First-principles data

Compound, Space group, Method, Optical reflectivity R at 450 nm [%], Optical reflectivity R at 550 nm [%], Optical reflectivity R at 633 nm [%], Optical reflectivity R at 650 nm [%]
Hf6Zn5Ga, Immm, r2SCAN, 55, 57, 58, 58
Ag12Ga3Sn, P4/mmm, r2SCAN, 55, 86, 90, 90
ErZnGa, P6_3mc, r2SCAN, 47, 55, 63, 63
HfCo2Pd, P4/mmm, r2SCAN, 58, 59, 55, 54
YRhPtIn, F-43m, r2SCAN, 42, 43, 48, 49
YAu2Al3, P6/mmm, r2SCAN, 62, 57, 60, 61
Ba3Bi2F, Cmcm, r2SCAN+rVV10, 33, 34, 29, 28
Mg6ZnSn, P4/mmm, r2SCAN, 77, 78, 77, 79
Cu4Zn, C2/m, r2SCAN, 55, 71, 88, 90
ordered LaPd2Ga0.5Al0.5, P-3m1, r2SCAN, 37, 42, 49, 51
CaYPd6, P-6m2, r2SCAN, 49, 45, 44, 44
Fe5Ir, Cmmm, r2SCAN, 51, 55, 57, 57
Sr2MgZn3Ga4, P-4m2, r2SCAN, 54, 54, 53, 56
MgTiCu2, Fm-3m, r2SCAN, 39, 46, 53, 54
MgTiCu4Zn2, P4/mmm, r2SCAN, 52, 46, 50, 51
La6C2NCl3, C2/m, r2SCAN, 19, 17, 23, 25
Zr3TiN, Pm-3m, r2SCAN, 46, 50, 51, 52
Sc2NiPt2Zn, Ibam, r2SCAN, 56, 59, 59, 59
CaPd2InGa, P4/nmm, r2SCAN, 55, 72, 74, 74
Zr2Al, I4/mcm, r2SCAN, 51, 55, 51, 50
TaRhAl2, P4/mmm, r2SCAN, 52, 56, 56, 56
Sc5Zn4Ga, P4/mmm, r2SCAN, 48, 51, 54, 54
Pd2Ag2Zn, I4/mmm, r2SCAN, 53, 61, 60, 61
LaYbOs2Si2, P4mm, r2SCAN, 43, 44, 45, 45